{"formula": "tetragonal LaCoSb₂", "sg": "P4/nmm, tetragonal", "xc": "r2SCAN", "field gradient Vzz (La) [×10²¹ V/m²]": -2.57, "field gradient's asymmetry (La)": 0.20, "quadrupole coupling size (La) [MHz]": 12.8, "highest NQR line (La) [MHz]": 2.73, "field gradient Vzz (Co) [×10²¹ V/m²]": -2.24, "field gradient's asymmetry (Co)": 0.87}